LDA run on AuCl3 in P21/c, at 8 GPa finished: effective mass of electrons = 1.47 mₑ